Calculated properties

underdense amorphous InGaZnO4 of density 5.24 g/cm³, Zn atom (bonded to 4 O; 2.64 Å from the defect) at interstitial H (charge -1; as H on metal; nearest metals In at 1.8 Å, In at 1.9 Å, Zn at 2.6 Å, Ga at 2.8 Å and In at 3.4 Å) | r²SCAN (remark: not checked against measurements; a learned potential made the glass; usually not the lowest form at this charge; includes a lasting rearrangement of the glass; without the cell's charged background, about 0.2 eV higher per unit of positive charge; with the core hole its sign may differ) | initial-state ΔBE(Zn 1s) vs. the Zn mean in the defect-free film: -0.06 eV | initial-state contribution to the Zn 1s binding energy shift, referenced to the same atom with no defect present: 0.09 eV
non-crystalline Ga-Zn oxide of metal composition Ga:Zn = 1:5, Zn atom (bonded to 4 O; 3.70 Å from the defect) at an O vacancy holding two H (charge +2; as one H on metal and a hydroxyl; the missing O was bonded to 2 Ga and 1 Zn; nearest metals Ga at 1.4 Å, Zn at 1.9 Å, Ga at 2.3 Å, Zn at 3.6 Å and Zn at 3.6 Å) | r²SCAN (remark: not checked against measurements; a learned potential made the glass; includes a lasting rearrangement of the glass; without the cell's charged background, about 0.2 eV higher per unit of positive charge; with the core hole its sign may differ) | initial-state ΔBE(Zn 1s) vs. the Zn mean in the defect-free film: 0.46 eV | initial-state contribution to the Zn 1s binding energy shift, referenced to the same atom with no defect present: -0.14 eV
amorphous In-Ga-Zn oxide (In:Ga:Zn = 5:1:6), Zn atom (bonded to 4 O; 3.64 Å from the defect) at interstitial H (charge +1; as a hydroxyl; nearest metals Zn at 2.6 Å, Zn at 2.6 Å, In at 2.6 Å, Zn at 2.8 Å and Zn at 2.8 Å) | r²SCAN (remark: not checked against measurements; a learned potential made the glass; includes a lasting rearrangement of the glass; without the cell's charged background, about 0.2 eV higher per unit of positive charge; with the core hole its sign may differ) | initial-state ΔBE(Zn 1s) vs. the Zn mean in the defect-free film: 0.18 eV | initial-state contribution to the Zn 1s binding energy shift, referenced to the same atom with no defect present: -0.03 eV
non-crystalline In-Zn oxide of metal composition In:Zn = 1:3, Zn atom (neighbours O at 1.88, 1.99, 2.03 and 2.08 Å; nearest metal Zn at 2.94 Å; 3.68 Å from the defect) at an O vacancy (charge +2; the missing O was bonded to 4 In; nearest metals In at 2.2 Å, In at 2.5 Å, In at 2.6 Å, In at 2.6 Å and Zn at 2.9 Å) | r²SCAN (remark: not checked against measurements; a learned potential made the glass; without the cell's charged background, about 0.2 eV higher per unit of positive charge; with the core hole its sign may differ) | initial-state ΔBE(Zn 1s) vs. the Zn mean in the defect-free film: 0.17 eV | initial-state contribution to the Zn 1s binding energy shift, referenced to the same atom with no defect present: 0.48 eV
non-crystalline In–Ga–Zn oxide with [In]:[Ga]:[Zn] = 1:3:6, Zn atom (bonded to 3 O and 1 H; to 3 O without the defect; 1.75 Å from the defect) at interstitial H (charge -1; as H on metal; nearest metals Zn at 1.7 Å, Zn at 1.7 Å, Zn at 2.9 Å, Ga at 3.0 Å and Zn at 3.3 Å) | r²SCAN (remark: not checked against measurements; a learned potential made the glass; usually not the lowest form at this charge; includes a lasting rearrangement of the glass; without the cell's charged background, about 0.2 eV higher per unit of positive charge; with the core hole its sign may differ) | initial-state ΔBE(Zn 1s) vs. the Zn mean in the defect-free film: 0.91 eV | initial-state contribution to the Zn 1s binding energy shift, referenced to the same atom with no defect present: 0.43 eV
non-crystalline In–Ga–Zn oxide with [In]:[Ga]:[Zn] = 1:4:1, Zn atom (bonded to 4 O; 2.98 Å from the defect) at an O vacancy (charge 0; the missing O was bonded to 1 In and 1 Ga; nearest metals Ga at 1.6 Å, In at 1.7 Å, Ga at 2.8 Å, Zn at 3.0 Å and Ga at 3.7 Å) | r²SCAN (remark: not checked against measurements; a learned potential made the glass; with the core hole its sign may differ) | initial-state ΔBE(Zn 1s) vs. the Zn mean in the defect-free film: -0.15 eV | initial-state contribution to the Zn 1s binding energy shift, referenced to the same atom with no defect present: 0.17 eV
non-crystalline In–Ga–Zn oxide with [In]:[Ga]:[Zn] = 2:1:2, Zn atom (with a share of the trapped electrons; neighbours O at 2.02, 2.07 and 2.08 Å; nearest metal Zn at 2.51 Å; 1.6 Å from the defect) at an O vacancy (charge 0; the missing O was bonded to 2 In and 2 Zn; nearest metals Zn at 1.6 Å, Zn at 1.7 Å, In at 1.9 Å, In at 2.6 Å and Ga at 3.4 Å) | r²SCAN (remark: not checked against measurements; a learned potential made the glass; with the core hole its sign may differ) | initial-state ΔBE(Zn 1s) vs. the Zn mean in the defect-free film: 0.94 eV | initial-state contribution to the Zn 1s binding energy shift, referenced to the same atom with no defect present: 0.43 eV
non-crystalline In–Ga–Zn oxide with [In]:[Ga]:[Zn] = 4:2:3, Zn atom (bonded to 3 O; 2.62 Å from the defect) at interstitial H (charge -1; as a hydroxyl; nearest metals Zn at 2.6 Å, In at 2.6 Å, In at 2.7 Å, Ga at 2.8 Å and Ga at 3.1 Å) | r²SCAN (remark: not checked against measurements; a learned potential made the glass; it may ionize in a larger cell; metals trap two of the electrons, and in HSE06 such forms are almost never as stable as charge +1; without the cell's charged background, about 0.2 eV higher per unit of positive charge; with the core hole its sign may differ) | initial-state ΔBE(Zn 1s) vs. the Zn mean in the defect-free film: 0.59 eV | initial-state contribution to the Zn 1s binding energy shift, referenced to the same atom with no defect present: -0.12 eV